Simulation summary

Au2La (space group No. 74) by r²SCAN → crystal density 12.21 g/cc, average nearest-neighbor distance ⟨dNN⟩ 2.931 angstrom, lattice parameter a 4.734 angstrom, unit-cell parameter b 7.383 angstrom, c 8.292 angstrom, ⟨d⟩ from the Au site to its 4 NNs 2.887 angstrom